EuICl (space group Pnma) / r2SCAN+rVV10 / mean energy of the filled chlorine 3p states measured from the valence band edge: -5.15 eV
orthorhombic Rb2NaPbCl5 (space group Cmc2_1) / r2SCAN+rVV10 / mean energy of the filled chlorine 3p states measured from the valence band edge: -1.31 eV
trigonal Cs3Sr2PbBr9 (space group P-3m1) / r2SCAN+rVV10 / mean energy of the filled bromine 4p states measured from the valence band edge: -1.27 eV
tetragonal KPtPS4 (space group I4/mcm) / r2SCAN+rVV10 / mean energy of the filled sulfur 3p states measured from the valence band edge: -3.37 eV
monoclinic CaAg2PuCl8 (space group P2/m) / r2SCAN+U / mean energy of the filled chlorine 3p states measured from the valence band edge: -2.73 eV
orthorhombic TlAuSe (space group Pmma) / r2SCAN+rVV10 / mean energy of the filled selenium 4p states measured from the valence band edge: -2.59 eV
monoclinic K3Bi2ScTe6 (space group C2/m) / r2SCAN+rVV10 / mean energy of the filled scandium 3d states measured from the valence band edge: -1.55 eV / Te 5s PDOS per atom integrated over occupied states: 1.8 / mean energy of the filled tellurium 5s states measured from the valence band edge: -10.00 eV / Te 5p PDOS per atom integrated over occupied states: 4.8 / mean energy of the filled tellurium 5p states measured from the valence band edge: -1.51 eV
monoclinic KCeGeSe4 (space group P2_1) / r2SCAN+rVV10 / mean energy of the filled germanium 4s states measured from the valence band edge: -10.30 eV / Ge 4p PDOS per atom integrated over occupied states: 2.3 / Se 4p PDOS per atom integrated over occupied states: 4.6 / mean energy of the filled selenium 4p states measured from the valence band edge: -2.76 eV
Cs2Pb2Te3 (space group C2/c) / r2SCAN+rVV10 / mean energy of the filled tellurium 5s states measured from the valence band edge: -10.38 eV / Te 5p PDOS per atom integrated over occupied states: 4.7 / mean energy of the filled tellurium 5p states measured from the valence band edge: -1.67 eV
monoclinic Rb2GaAs2 (space group P2_1/c) / r2SCAN+rVV10 / mean energy of the filled arsenic 4s states measured from the valence band edge: -10.10 eV / As 4p PDOS per atom integrated over occupied states: 4.0 / mean energy of the filled arsenic 4p states measured from the valence band edge: -1.98 eV
KAc5S8 (space group I-4) / r2SCAN+rVV10 / mean energy of the filled sulfur 3p states measured from the valence band edge: -1.48 eV
Cs2Pd4U6S17 (space group P4/mnc) / r2SCAN / mean energy of the filled uranium 5f states measured from the valence band edge: -0.97 eV / S 3p PDOS per atom integrated over occupied states: 4.5 / mean energy of the filled sulfur 3p states measured from the valence band edge: -3.12 eV
orthorhombic BiZnInS4 (space group Imma) / r2SCAN / mean energy of the filled indium 5s states measured from the valence band edge: -6.43 eV / In 5p PDOS per atom integrated over occupied states: 1.5 / S 3p PDOS per atom integrated over occupied states: 4.8 / mean energy of the filled sulfur 3p states measured from the valence band edge: -2.60 eV
cubic Cs2KScBr6 (space group Fm-3m) / r2SCAN+rVV10 / mean energy of the filled bromine 4p states measured from the valence band edge: -1.14 eV
rhombohedral RbBiZn2Br8 (space group R-3) / r2SCAN+rVV10 / mean energy of the filled zinc 3d states measured from the valence band edge: -5.84 eV / Br 4p PDOS per atom integrated over occupied states: 5.5 / mean energy of the filled bromine 4p states measured from the valence band edge: -1.78 eV
cubic Cs2NaCmCl6 (space group Fm-3m) / r2SCAN+rVV10 / mean energy of the filled chlorine 3p states measured from the valence band edge: -1.49 eV
monoclinic Ba2CrNbS6 (space group C2/m) / r2SCAN / mean energy of the filled sulfur 3p states measured from the valence band edge: -2.34 eV
RbTlTe (space group Pnma) / r2SCAN+rVV10 / mean energy of the filled tellurium 5s states measured from the valence band edge: -10.45 eV / Te 5p PDOS per atom integrated over occupied states: 4.7 / mean energy of the filled tellurium 5p states measured from the valence band edge: -1.82 eV
orthorhombic BaMgSnAs2 (space group Cmc2_1) / r2SCAN+rVV10 / mean energy of the filled arsenic 4s states measured from the valence band edge: -10.20 eV / As 4p PDOS per atom integrated over occupied states: 4.5 / mean energy of the filled arsenic 4p states measured from the valence band edge: -2.01 eV
trigonal CsBaScBr6 (space group P-31c) / r2SCAN+rVV10 / mean energy of the filled bromine 4p states measured from the valence band edge: -0.98 eV
rhombohedral CsPaAs2 (space group R-3m) / r2SCAN+rVV10 / mean energy of the filled arsenic 4s states measured from the valence band edge: -9.21 eV / As 4p PDOS per atom integrated over occupied states: 3.7 / mean energy of the filled arsenic 4p states measured from the valence band edge: -1.20 eV
rhombohedral PaHTeS (space group R3m) / r2SCAN+rVV10 / mean energy of the filled tellurium 5s states measured from the valence band edge: -9.80 eV / Te 5p PDOS per atom integrated over occupied states: 4.0 / mean energy of the filled tellurium 5p states measured from the valence band edge: -1.23 eV / S 3p PDOS per atom integrated over occupied states: 4.3 / mean energy of the filled sulfur 3p states measured from the valence band edge: -2.52 eV
monoclinic Cs2PaCl7 (space group C2/c) / r2SCAN+rVV10 / mean energy of the filled chlorine 3p states measured from the valence band edge: -1.46 eV
orthorhombic Ag2SnGeS4 (space group Pmn2_1) / r2SCAN / mean energy of the filled germanium 4s states measured from the valence band edge: -10.51 eV / Ge 4p PDOS per atom integrated over occupied states: 2.2 / S 3p PDOS per atom integrated over occupied states: 4.7 / mean energy of the filled sulfur 3p states measured from the valence band edge: -3.07 eV
RbTlFeCl4 (space group P-1) / r2SCAN+U+rVV10 / mean energy of the filled iron 3d states measured from the valence band edge: -3.60 eV / Cl 3p PDOS per atom integrated over occupied states: 5.6 / mean energy of the filled chlorine 3p states measured from the valence band edge: -2.56 eV
orthorhombic CuAs4S3Cl (space group Pbcm) / r2SCAN+rVV10 / mean energy of the filled sulfur 3p states measured from the valence band edge: -3.77 eV / Cl 3p PDOS per atom integrated over occupied states: 5.6 / mean energy of the filled chlorine 3p states measured from the valence band edge: -3.23 eV
rhombohedral NaAg2BiI6 (space group R3) / r2SCAN+rVV10 / mean energy of the filled iodine 5p states measured from the valence band edge: -2.14 eV
Cs2Li2NpS4 (space group C2/m) / r2SCAN+rVV10 / mean energy of the filled sulfur 3p states measured from the valence band edge: -1.69 eV
monoclinic ZnGa2Te2Se2 (space group C2) / r2SCAN+rVV10 / mean energy of the filled tellurium 5s states measured from the valence band edge: -10.93 eV / Te 5p PDOS per atom integrated over occupied states: 4.4 / mean energy of the filled tellurium 5p states measured from the valence band edge: -2.42 eV / Se 4p PDOS per atom integrated over occupied states: 4.6 / mean energy of the filled selenium 4p states measured from the valence band edge: -2.93 eV
orthorhombic Cs3ScAs2 (space group Ibam) / r2SCAN+rVV10 / mean energy of the filled arsenic 4p states measured from the valence band edge: -1.10 eV
orthorhombic RbNp2Br11 (space group Ibam) / r2SCAN+U / mean energy of the filled bromine 4p states measured from the valence band edge: -1.37 eV
monoclinic CsBa2NpI8 (space group P2/m) / r2SCAN+U / mean energy of the filled neptunium 5f states measured from the valence band edge: -0.51 eV / I 5p PDOS per atom integrated over occupied states: 5.6 / mean energy of the filled iodine 5p states measured from the valence band edge: -1.36 eV